{"compound": "NaMgNiH₆", "space_group": "F4̄3m, no. 216", "method": "DFT (r2SCAN)", "density [g/cm³]": 2.64, "energy above the convex hull of competing phases [meV/atom]": 77, "atomization energy per atom [eV/atom]": 2.55, "N(E_F) [per eV per atom]": 0.19}
{"compound": "V2N", "space_group": "Pnnm", "method": "DFT (r2SCAN)", "density [g/cm³]": 6.22, "energy above the convex hull of competing phases [meV/atom]": 12, "atomization energy per atom [eV/atom]": 5.79, "N(E_F) [per eV per atom]": 0.60, "experiment": "V2N (hexagonal, P-31m): density = 5.99 g/cm³ (theoretical density)"}